Formula, Space group, Case, Method, "Mean distance from F to 2 Ga neighbours (for the defect's F, 64-site cell, one k-point) [Å]"
zinc-blende GaAs, F-43m, "F on As's site, charge 0, C2v symmetry", PBEsol at r²SCAN's lattice, 2.045